DFT results

Ta2WMo3C3N3 (P31m, trigonal) was studied in rev-vdW-DF2, where its theoretical band gap equals 0.00 eV.